At the DFT (r2SCAN) level, interstitial Na at the prismatic stacking fault on (11-20) in ZnO (zinc oxide) (P6$_{3}$mc, hexagonal) (fault vector 1/2[1$\bar{1}$01], defect charge q = +1) (remark: not checked against measurements) shows a segregation energy (on the lowest site in the fault, negative if bound) of -1.607 eV.

According to RPBE on r2SCAN geometries, Ti on Al's site at the coherent twin boundary on (111) in Al3Sc (Pm-3m) (remark: not checked against measurements) has a segregation energy (on the site nearest the fault plane, negative if bound) of -0.035 eV and a segregation energy (on the lowest site near the fault, negative if bound) of -0.067 eV.

At the DFT (r2SCAN) level, Sb on N's site at the inversion domain boundary of the type IDB* on (10-10) in AlN (aluminum nitride) (P6$_{3}$mc, hexagonal) (charge state 0) (remark: not checked against measurements) shows a segregation energy (on the site nearest the fault plane, negative if bound) of 0.177 eV and a segregation energy (on the lowest site near the fault, negative if bound) of -0.060 eV.

At the DFT (r2SCAN) level, Y on In's site at the inversion domain boundary of the type IDB* on (10-10) in InN (indium nitride) (P6$_{3}$mc, hexagonal) (charge state 0) (remark: not checked against measurements) shows a segregation energy (on the site nearest the fault plane, negative if bound) of -0.040 eV.

According to HSE06 on r2SCAN geometries (VASP), Sb on Si's site at the triple Shockley stacking fault (5,3) on (0001) in SiC (P63mc) (4H polytype, Zhdanov numbers counted towards the Si face, charge +1) (remark: not checked against measurements; uncertain by about 0.01 eV from the potential step across the fault) has a segregation energy (on the site nearest the fault plane, negative if bound, from the bulk's hexagonal site, from the side of the polar fault on which the guest's energy is lower) of 0.185 eV and a segregation energy (on the lowest site near the fault, negative if bound, from the bulk's hexagonal site, from the side of the polar fault on which the guest's energy is lower) of 0.113 eV.

At the HSE06 on r2SCAN geometries level, Sc on Ga's site at the inversion domain boundary of the type IDB* on (10-10) in GaN (gallium nitride) (P6$_{3}$mc, hexagonal) (charge state 0) (remark: not checked against measurements) shows a segregation energy (on the site nearest the fault plane, negative if bound) of -0.108 eV.

At the r2SCAN+rVV10 on rescaled rev-vdW-DF2 geometries level, In in place of one Ir atom 0.6 Å below the Si-terminated IrSi(011) surface (axes b < a < c, In relaxes off the site) (remark: the same calculation in rev-vdW-DF2 missed its lab check on pure metals; reference state: a whole plane shifted sideways, so it may depend on the slab's size) shows a segregation energy (from the like site 3.5 Å deep, negative if this site is favored) of -1.26 eV.

According to DFT (r2SCAN), Mg on Nb's site at the top of the slip by 1/2[1-11] on (110) in Nb (niobium) (Im$\bar{3}$m, cubic) (remark: not checked against measurements) has a segregation energy (on the site nearest the fault plane, negative if bound) of -0.076 eV and a change in the fault energy per 1% of sites (estimated for a dilute random solution) of 2.3 mJ/m².

At the r2SCAN (VASP) level, Sc on Ga's site at the antiphase boundary on (110) in GaAs (gallium arsenide) (F$\bar{4}$3m, cubic) (after shear displacement parallel to the boundary plane, starting from the ideal structure, defect charge q = 0) (remark: not checked against measurements; the reference site may not be converged) shows a segregation energy (on the site nearest the fault plane, negative if bound) of 0.781 eV and a segregation energy (on the lowest site near the fault, negative if bound) of -0.104 eV.

At the DFT (r2SCAN) level, O on Sb's site at the intrinsic stacking fault on (111) in GaSb (gallium antimonide) (F$\bar{4}$3m, cubic) (charge state +1) (remark: not checked against measurements) shows a segregation energy (on the site nearest the fault plane, negative if bound, from the side of the polar fault on which the guest's energy is lower) of -0.033 eV.

At the HSE06 on r2SCAN geometries (VASP) level, Sb on Si's site at the coherent twin boundary on (111) in Si (silicon) (Fd$\bar{3}$m, cubic) (charge state 0, with its electron or hole retained, as under heavy doping) (remark: not checked against measurements; the cell has little or no gap) shows a segregation energy (on the site nearest the fault plane, negative if bound) of -0.043 eV.

At the DFT (r2SCAN) level, Cr on Mo's site at the top of the slip by 1/2[1-11] on (110) in Mo (Im-3m) (remark: not checked against measurements; the guest's magnetic state differs between sites) shows a segregation energy (on the site nearest the fault plane, negative if bound) of -0.184 eV and a change in the fault energy per 1% of sites (estimated for a dilute random solution) of -10.3 mJ/m².

At the DFT (r2SCAN) level, Pt on Al's site at the antiphase boundary on (110) in NiAl (nickel monoaluminide) (Pm$\bar{3}$m, cubic) (displacement vector 1/2[1$\bar{1}$1], after lateral displacement from the ideal structure) (remark: not checked against measurements; the reference site may not be converged) shows a segregation energy (on the site nearest the fault plane, negative if bound) of -0.345 eV.

At the BEEF-vdW on rescaled rev-vdW-DF2 geometries level, a single Pt_Al defect in the first atomic layer of CoAl(110) (Al/Co termination) (remark: the same calculation in rev-vdW-DF2 missed its lab check on pure metals; reference state: run without spin, though it may be magnetic) shows a segregation energy (from the like site 4.1 Å deep, negative if this site is favored) of -0.84 eV.

At the BEEF-vdW on rescaled rev-vdW-DF2 geometries level, substitutional Ti at the Si site 2.1 Å below the Sc-terminated ScSi(010) surface (axes c < a < b, Ti relaxes off the site) (remark: the same calculation in rev-vdW-DF2 missed its lab check on pure metals; a host atom moved far off its site; reference state: run without spin, though it may be magnetic) shows a segregation energy (from the like site 5.4 Å deep, negative if this site is favored) of -0.20 eV.

According to RPBE on rescaled r2SCAN geometries (VASP), Ir on Au's site at the intrinsic stacking fault on (111) in Au (Fm-3m) (remark: not checked against measurements) has a segregation energy (on the site nearest the fault plane, negative if bound) of 0.083 eV and a segregation energy (on the lowest site near the fault, negative if bound) of 0.006 eV.

At the RPBE on r2SCAN geometries level, Ta on Cu's site at the coherent twin boundary on (111) in Cu (copper) (Fm$\bar{3}$m, cubic) (remark: not checked against measurements) shows a segregation energy (on the site nearest the fault plane, negative if bound) of 0.044 eV and a segregation energy (on the lowest site near the fault, negative if bound) of -0.008 eV.

At the PBEsol on r2SCAN geometries level, V on Ti's site at the top of the slip by 1/3[-12-10] on (10-10) in Ti (titanium) (P6$_{3}$/mmc, hexagonal) (remark: not checked against measurements; this method finds another magnetic state) shows a segregation energy (on the site nearest the fault plane, negative if bound) of -0.065 eV.

According to r2SCAN+rVV10 on rescaled rev-vdW-DF2 geometries, substitutional B at the Ta site 0.8 Å below the Si-terminated TaSi$_{2}$(10$\bar{1}$2) surface (off-site relaxation of B) (remark: the same calculation in rev-vdW-DF2 missed its lab check on pure metals; a host atom moved far off its site; metastable, as the impurity lies lower away from the site; reference state: metastable, as the impurity lies lower away from the site) has a segregation energy (from the like site 4.2 Å deep, negative if this site is favored) of -1.67 eV.

According to BEEF-vdW on rescaled rev-vdW-DF2 geometries, substitutional I at the Zr site 4.3 Å below the Si-terminated ZrSi$_{2}$(021) surface (axes c < a < b, I relaxes off the site) (remark: the same calculation in rev-vdW-DF2 missed its lab check on pure metals; reference state: a host atom moved far off its site) has a segregation energy (from the like site 4.6 Å deep, negative if this site is favored) of 0.71 eV.

According to HSE06 on r2SCAN geometries, Se on As's site at the antiphase boundary on (110) in AlAs (aluminum arsenide) (F$\bar{4}$3m, cubic) (after shear displacement parallel to the boundary plane, starting from the ideal structure, defect charge q = +1) (remark: not checked against measurements) has a segregation energy (on the site nearest the fault plane, negative if bound) of 0.452 eV and a segregation energy (on the lowest site near the fault, negative if bound) of -0.058 eV.

According to PBEsol on r2SCAN geometries, Se on Si's site at the stacking fault on (001) in TiSi$_{2}$ (titanium disilicide) (Fddd, orthorhombic) (displacement vector 1/4[110], lattice parameters b < a < c) (remark: not checked against measurements) has a segregation energy (on the site nearest the fault plane, negative if bound) of -0.174 eV.

At the BEEF-vdW on rescaled rev-vdW-DF2 geometries level, Co/Si-terminated CoSi(100) with one Si atom 3.0 Å below the surface replaced by Nb (remark: the same calculation in rev-vdW-DF2 missed its lab check on pure metals) shows a segregation energy (from the like site 4.4 Å deep, negative if this site is favored) of -0.07 eV.

According to PBEsol on r2SCAN geometries, Ca on Re's site at the I2 stacking fault on (0001) in Re (rhenium) (P6$_{3}$/mmc, hexagonal) (remark: not checked against measurements) has a segregation energy (on the site nearest the fault plane, negative if bound) of -0.758 eV.